First-principles data

diamond cubic silicon [Fd3̄m, no. 227], Ga_Si-Ga_Si complex, charge -1, spin 1/2, about D3d symmetry, nucleus: Si with 4 Si at 2.36 Å, 4.39 Å from the atom with the most spin, mean of 6 alike by DFT-HSE06 (remark: the isotropic part lacks core polarization) -> ²⁹Si isotropic hf coupling (Axx + Ayy + Azz)/3 1.90 MHz, ²⁹Si anisotropic hyperfine parameter b (with A∥ = a + 2b) -0.19 MHz